At the DFT-HSE06 level, Zn2Mn2Nb2O9 (No. 165) shows a formation enthalpy of -2.24 eV per atom. At the DFT-HSE06 level, ZrSn2F8 (C2/m) shows a calculated minimum direct band gap of 5.23 eV. According to optB86b-vdW, Fe2P-type Pt2Ge has a formation enthalpy of -0.34 eV per atom. At the DFT-r2SCAN level, CaInCrS4 (Imma) shows a magnetic moment of 0.00 μB/atom.